According to PBEsol, strontium calcium hafnium oxide (Sr3Ca3HfO8) (space group C2/m) (uniaxial strain ∥ [001]: -1%) (remark: doubtful) has a hole effective mass (harmonic mean over directions) of 1.135 m_0.